compound; case; theory; remark; result
hydroxylated hexagonal La2O3(0001), with 10.0 OH per nm²; reaction O-H* + SiMe3(NMe2) → O-SiMe3* + HNMe2 (first ligand exchange), 1.20 nm² cell; r2SCAN+rVV10; -; "net Bader charge of the reacting O atom at the saddle point -1.48 e; net Bader charge of the reacting H atom at the saddle point 0.59 e; net Bader charge of the reacting Si atom at the saddle point 3.02 e; net Bader charge of the reacting N atom at the saddle point -1.30 e"
methyl-functionalized amorphous SiO₂ (model of SiOCH) with 2.8 Si-CH₃/nm² and 1.4 OH/nm²; reaction O-H* + Ru(C6H6)(chd) → O-Ru(chd)(C6H6·H)* (Ru(C6H6)(chd) = (benzene)(1,3-cyclohexadiene)ruthenium), 1.45 nm² supercell; r2SCAN+rVV10; "one patch of a glass that a learned potential made; the slab may have a lower form"; "net Bader charge of the reacting O atom at the TS -1.45 e; net Bader charge of the reacting H atom at the TS 0.42 e; net Bader charge of the reacting Ru atom at the TS 0.79 e; net Bader charge of the reacting C atom at the TS -0.14 e"
a-Al₂O₃ slab with 7.2 surface OH per nm²; "reaction O-H* + Mo(PhEt)2 → O-Mo(PhEt)(PhEt·H)* (Mo(PhEt)2 = bis(ethylbenzene)molybdenum) at a full inhibitor layer of (dimethylamino)trimethylsilane (bound by SiMe3(NMe2) + H* → SiC3H9* + C2H7N; 2.7 per nm²), 1.11 nm² supercell"; r2SCAN+rVV10; "a spectator ligand has slipped on or left its metal; one patch of a glass that a learned potential made; the slab has a lower form"; "net Bader charge of the reacting O atom at the TS -1.44 e; net Bader charge of the reacting H atom at the TS 0.18 e; net Bader charge of the reacting Mo atom at the TS 1.29 e; net Bader charge of the reacting C atom at the TS -0.17 e"
a-Ta₂O₅ slab with 4.7 surface OH per nm²; "reaction O-H* + Ru(tmm)(CO)3 → O-Ru(CO)3(tmm·H)* (Ru(tmm)(CO)3 = tricarbonyl(trimethylenemethane)ruthenium) at a full inhibitor layer of trimethoxy(propyl)silane (bound by Si(nPr)(OMe)3 + H* → SiC5H13O2* + CH4O; 1.6 per nm²), less one molecule per cell,, 1.27 nm² supercell"; r2SCAN+rVV10; "one patch of a glass that a learned potential made; the slab has a lower form"; "net Bader charge of the reacting O atom at the TS -1.23 e; net Bader charge of the reacting H atom at the TS 0.58 e; net Bader charge of the reacting Ru atom at the TS 0.93 e; net Bader charge of the reacting C atom at the TS -0.15 e"
a-HfO₂ slab with 6.7 surface OH per nm²; "reaction O-[C3H9Si]* + HfCpCl3 → O-Hf(C5H5)Cl2* + [C3H9Si]Cl (HfCpCl3 = trichloro(cyclopentadienyl)hafnium) at a full inhibitor layer of (dimethylamino)trimethylsilane (bound by SiMe3(NMe2) + H* → SiC3H9* + C2H7N; 2.5 per nm²), less one molecule per cell,, 1.19 nm² supercell"; r2SCAN+rVV10; one patch of a glass that a learned potential made; "net Bader charge of the reacting O atom at the TS -1.38 e; net Bader charge of the reacting Si atom at the TS 2.87 e; net Bader charge of the reacting Hf atom at the TS 2.40 e; net Bader charge of the reacting Cl atom at the TS -0.70 e"
Rh(111) surface, no adsorbates or surface termination groups; "reaction OMe* + H* → MeOH (ligand's removal by adsorbed hydrogen; following MeOH → OMe* + H*), 0.99 nm² surface cell"; r2SCAN+rVV10; r2SCAN+rVV10's magnetism here may be an artefact; "net Bader charge of the reacting O atom at the saddle point -0.98 e; net Bader charge of the reacting H atom at the saddle point 0.15 e"
Ir(111) with a terrace O coverage of 1.0 nm⁻²; etch step *IrO + *O → IrO2(g) (the Ir is an adatom, and takes O from the terrace), 1.02 nm² surface cell; r2SCAN+rVV10; -; Bader charge of the reacting O at the TS -0.78 e
OH/NH-covered β-Si₃N₄(0001), with 6.0 OH nm⁻² and 6.0 NH nm⁻²; "reaction O-H* + MoO2Cl2 → O-MoO2Cl* + HCl at a full inhibitor layer of (dimethylamino)trimethylsilane (bound by SiMe3(NMe2) + H* → SiC3H9* + C2H7N; 2.0 per nm²), less one molecule per cell,, 1.50 nm² supercell"; r2SCAN+rVV10; the slab has a lower form; "net Bader charge of the reacting O atom at the TS -1.36 e; net Bader charge of the reacting H atom at the TS 0.52 e; net Bader charge of the reacting Mo atom at the TS 2.58 e; net Bader charge of the reacting Cl atom at the TS -0.57 e"
model native oxide of Mo: a-MoO₃, 4.1 OH nm⁻²; reaction HfCp(NMe2)3 → Hf(C5H5)(NMe2)2* + NMe2* (HfCp(NMe2)3 = (cyclopentadienyl)tris(dimethylamido)hafnium), 1.46 nm² supercell; r2SCAN+rVV10; one patch of a glass that a learned potential made; "net Bader charge of the reacting O atom at the TS -1.02 e; net Bader charge of the reacting Mo atom at the TS 2.70 e; net Bader charge of the reacting Hf atom at the TS 2.39 e; net Bader charge of the reacting N atom at the TS -1.16 e"
a-TiO₂ slab with 4.1 surface OH per nm²; "reaction [C5H7O2]* + Ru(tmm)(CO)3 → [C5H7O2]Ru(tmm)(CO)2* + CO (Ru(tmm)(CO)3 = tricarbonyl(trimethylenemethane)ruthenium) at a full inhibitor layer of acetylacetone (enol) (bound by Hacac + OH* → C5H7O2* + H2O; 2.0 per nm²), 1.46 nm² supercell"; r2SCAN+rVV10; one patch of a glass that a learned potential made; "net Bader charge of the reacting O atom at the TS -1.23 e; net Bader charge of the reacting Ru atom at the TS 0.84 e; net Bader charge of the reacting C atom at the TS 1.19 e"
Mo (110), bare; "reaction MoO2Cl2 → MoOCl2* + O* at a full inhibitor layer of methanethiol (bound by MeSH → CH3S* + ½ H2; 7.8 per nm²), less one molecule per cell,, 1.54 nm² supercell"; r2SCAN+rVV10; the inhibitors move aside, over an unknown barrier; net Bader charge of the reacting O atom at the TS -1.09 e
Cu₂O(100) with a bridging OH density of 5.6 nm⁻², as a model of the native oxide on Cu; "reaction O-H* + Hf(NMe2)4 → O-Hf(NMe2)3* + HNMe2 (Hf(NMe2)4 = tetrakis(dimethylamido)hafnium) at a full inhibitor layer of bis(dimethylamino)dimethylsilane (bound by SiMe2(NMe2)2 + H* → SiC4H12N* + C2H7N; 1.4 per nm²), 1.43 nm² supercell"; r2SCAN+rVV10; an unconfirmed saddle; "net Bader charge of the reacting O atom at the TS -1.23 e; net Bader charge of the reacting H atom at the TS 0.58 e; net Bader charge of the reacting Hf atom at the TS 2.44 e; net Bader charge of the reacting N atom at the TS -1.27 e"
bare (100) face of TiN; "reaction [C4H7O]* + Mo(cht)(CO)3 → [C4H7O]Mo(cht)(CO)2* + CO (Mo(cht)(CO)3 = tricarbonyl(cycloheptatriene)molybdenum) at a full inhibitor layer of butanal (bound by butanal → C4H7O* + ½ H2; 5.6 per nm²), 1.78 nm² supercell"; r2SCAN+rVV10; a spectator ligand has slipped on or left its metal; "net Bader charge of the reacting O atom at the TS -1.25 e; net Bader charge of the reacting Mo atom at the TS 1.34 e; net Bader charge of the reacting C atom at the TS 1.18 e"
hydroxylated monoclinic ZrO2(-111), with 4.5 bridging OH per nm², carrying the product of Mo(CO)6 → Mo(CO)5* + CO; reaction Mo(CO)5* + H2 → Mo(CO)5(H2) (which leaves the surface), 1.33 nm² supercell; r2SCAN+rVV10; -; "net Bader charge of the reacting O atom at the TS -1.24 e; net Bader charge of the reacting Mo atom at the TS 1.44 e"